DFT-PBEsol predicts that C-site N in Hf2CH in No. 166 (on 1 of 7 sublattice sites) has a substitutional energy of -1.87 eV.
DFT-PBE gives Al-site Sn (site 5 of 5) in InAl5N6 in No. 8 (on 1 of 15 sublattice sites) a substitutional energy of 4.76 eV.
PET-OMat-S (machine-learned potential) predicts that Cd substituting for Pd in PdNiZn2 in Pmmm (1 in 8) has a substitutional energy of 1.49 eV.
PET-OMat-S+D3(BJ) (machine-learned potential) gives Ga-site Si (site 4 of 4) in ordered GaTe0.25Se0.25S0.5 in No. 156 (on 1 of 16 sublattice sites) a substitutional energy of 1.19 eV.
MACE-MPA-0 (machine-learned potential) gives Sn-site Nb (site 1 of 2) in a sheet of TaSn3Se8 (on 1 of 6 sublattice sites) a substitutional energy of -1.13 eV.
SevenNet-l3i5 (machine-learned potential) gives Si-site Ga in 3C-silicon carbide (on 1 of 16 sublattice sites) a substitutional energy of 1.53 eV.
DFT (LDA) gives Al-site Zn in ordered Ga0.5Al0.5As0.5Sb0.5 in No. 160 (on 1 of 7 sublattice sites) (remark: doubtful: it includes the strain energy of another functional's geometry) a substitutional energy of 0.84 eV.
PET-MAD-S 1.6 (machine-learned potential) gives Ti substituting for Nb (site 2 of 3) in TaNbC2 in P1 (1 in 6) a substitutional energy of -0.95 eV.
PET-OMat-S (machine-learned potential) predicts that Cr-site vanadium in Cr3Si (trichromium silicide) in No. 223 (on 1 of 24 sublattice sites) has a substitutional energy of -0.32 eV.
DFT-PBE predicts that N-site S (site 2 of 4) in ordered Mg0.5Zn0.5SiN2 in No. 4 (on 1 of 16 sublattice sites) has a substitutional energy of 3.32 eV.
SCAN gives Si-site Sb (next to 3 C) in GeSi3C3Sn in No. 156 (on 1 of 12 sublattice sites) (remark: doubtful: it includes the strain energy of another functional's geometry) a substitutional energy of 2.37 eV.
DFT-PBE predicts that Al-site In in AlGaO3 in No. 2 (on 1 of 6 sublattice sites) (remark: doubtful: it includes the strain energy of another functional's geometry) has a substitutional energy of 4.55 eV.
DFT-PBEsol predicts that Sr-site Ta in SrGa2 (strontium digallide) in No. 191 (on 1 of 8 sublattice sites) (remark: doubtful) has a substitutional energy of 3.36 eV.
DFT-r2SCAN gives Ge-site Ga (next to 3 Ge and 1 Sn) in SnGe2C in No. 160 (on 1 of 14 sublattice sites) (remark: doubtful: it includes the strain energy of another functional's geometry) a substitutional energy of 0.06 eV.
r²SCAN+D3(BJ) predicts that Te substituting for Se (site 2 of 7) in TiPt3SSe7 in Pm (1 in 14) has a substitutional energy of 0.26 eV.
rVV10 gives Se-site P in MoSeTe in No. 187 (on 1 of 8 sublattice sites) (remark: doubtful: it includes the strain energy of another functional's geometry) a substitutional energy of 0.97 eV.